DFT results

Task: estimate the PET-OMat-S (machine-learned potential) result for GaAl5Si6P6 in Cm.
Answer: GH 50.88 GPa, Young's modulus E in the Hill approximation 126.6 GPa, frequency of the highest optical mode at Γ in the computed cell 485.2 cm-1, enthalpy of mixing ΔH_mix from the R3m end members AlSiP and GaSiP -3.161 meV per atom, Poisson's ratio (Hill) 0.244 and estimated Vickers hardness (empirical correlation) 7.683 GPa